Computed values

Crystal & Case & Functional & Remark & Defect relaxation volume for q = 0 [Å3] & dE_f/dε for biaxial strain in the (001) plane, tension positive, q = 0 [meV/%] & Formation energy change per unit tensile strain under [100] uniaxial stress, defect charge 0 [meV/%] \\
\hline
monoclinic hafnia & interstitial Ru, minimum-energy configuration at every charge state & DD-r²SCAN & not checked against measurements & 11.6 & -244 & -190 \\